Task: estimate the SCAN result for Hf2TaMn3 (#166).
Answer: calculated band gap 0.00 eV